First-principles data

| formula | symmetry | method | result |
|---|---|---|---|
| TaTe | P4/nmm | r2SCAN+rVV10 | energy of formation -0.14 eV per atom |
| nickel vanadium chloride (NiVCl6) | R-3, No. 148 | r2SCAN+rVV10 | density 3.35 g/cm³; energy above competing phases 75 meV/atom; cohesive energy 3.48 eV/atom |
| Cs2TiBr6 | Fm-3m | rev-vdW-DF2 | net moment 0.00 μB per atom |
| rubidium sodium titanium oxide (RbNaTiO3) | C2/c, No. 15 | r2SCAN+rVV10 | volume 14.6 Å³ per atom |